Compound  System  Method  Remark  Stable charge state at the VBM of 4H-SiC [e]  Thermodynamically stable charge state with the Fermi level at the 4H-SiC CBM [e]
B_Si near the interface of 4H-SiC(11-20) capped with nitrided SiO2  1.9 Å into the 4H-SiC from interface 1  TASK  one site in one model; shallow levels aren't counted  0.00  -1